PbSiGe2 (space group Amm2), -1.6% uniaxial strain along [100] by DFT (r2SCAN) → lattice parameter along the a axis 4.078 Å, lattice constant b 8.418 Å, lattice constant c 12.05 Å, D_calc 6.109 g/cc, avg. NN distance r_NN 2.487 Å, minimum distance from Si to its nearest neighbors 2.400 Å